According to HSE06 hybrid DFT, the O self-interstitial complexed with the O self-interstitial in c-In2O3 (charge-state-specific ground-state geometry) (remark: not checked against measurements) has a relaxation volume (charge -2, Fermi level at the valence band top) of 18.4 Å³, a relaxation volume (charge -2, Fermi level at the conduction band bottom) of 6.5 Å³, a slope of the formation energy with tensile biaxial strain in the (001) plane (charge -2, Fermi level at the valence band top, minimum over orientations) of -217 meV/%, a slope of the formation energy with tensile biaxial strain in the (001) plane (charge -2, Fermi level at the valence band top, maximum over orientations) of -181 meV/%, a slope of the formation energy with tensile strain under uniaxial stress along [110] (charge -2, Fermi level at the valence band top, minimum over orientations) of -86 meV/% and a slope of the formation energy with tensile strain under uniaxial stress along [110] (charge -2, Fermi level at the valence band top, maximum over orientations) of -36 meV/%.